Calculated properties

rev-vdW-DF2 predicts that CaHfFe4 (F-43m) has a calculated energy gap of 0.00 eV. HSEsol gives Ge1 Pt1 Ti1 (F-43m) (using the HfPtGe cell parameters) a calculated energy gap of 1.46 eV.